Simulation summary

According to r2SCAN+rVV10 with HSE06 band edges, a GaAs (110)/ZnSe (110) heterostructure has a valence-band edge of GaAs above that of ZnSe of 1.03 eV. In the lab, the interface of GaAs with ZnSe shows a valence band offset of 0.96 eV (GaAs's edge is the higher).
According to r2SCAN+rVV10 with HSE06 band edges, a HgCdTe2 (001) [zincblende (100)]/RuSb2 (101) heterostructure has a valence-band edge of HgCdTe2 above that of RuSb2 of -0.36 eV and a conduction-band edge of HgCdTe2 above that of RuSb2 of -0.45 eV.
At the r2SCAN+rVV10 with dielectric-dependent hybrid r2SCAN band edges level, an AlAs (110)/Ge (110) heterostructure, coincidence cell 2 (remark: this method missed its lab check) shows a valence-band edge of AlAs above that of Ge of -1.30 eV and a conduction-band edge of AlAs above that of Ge of 0.33 eV. Experimentally, the interface of Ge with AlAs has a valence band offset of 0.95 eV (Ge's edge is the higher) and a conduction band offset of 0.67 eV (AlAs's edge is the higher, average over several interfaces, amorphous or crystalline Ge, photoemission).
At the r2SCAN+rVV10 level, I-42d ZnGeP2(100) on F-43m ZnS(100), fit 2 (remark: not checked against measurements) shows a valence-band edge of ZnGeP2 above that of ZnS of 0.62 eV and a conduction-band edge of ZnGeP2 above that of ZnS of -0.68 eV.
According to r2SCAN+rVV10 with HSE06 band edges, a HfS2 (0001)/AlInN2 (010) [wurtzite (10-10)] heterostructure has a valence-band edge of HfS2 above that of AlInN2 of -0.66 eV and a conduction-band edge of HfS2 above that of AlInN2 of -1.33 eV.
At the HSE06 hybrid DFT level, an AgI (110)/HgCdTe2 (100) [zincblende (110)] heterostructure, coincidence cell 2 (remark: not checked against measurements) shows a valence-band edge of AgI above that of HgCdTe2 of -0.57 eV and a conduction-band edge of AgI above that of HgCdTe2 of 1.25 eV.
At the r2SCAN+rVV10 with HSE06 band edges level, a Ba2ZnSb2 (010)/tetragonal HfO2 (001) heterostructure shows a valence-band edge of Ba2ZnSb2 above that of HfO2 of 4.39 eV and a conduction-band edge of Ba2ZnSb2 above that of HfO2 of -1.30 eV.
According to r2SCAN+rVV10 with HSE06 band edges, a BaSiO3 (001)/KYS2 (10-14) heterostructure has a valence-band edge of BaSiO3 above that of KYS2 of -2.04 eV and a conduction-band edge of BaSiO3 above that of KYS2 of 1.17 eV.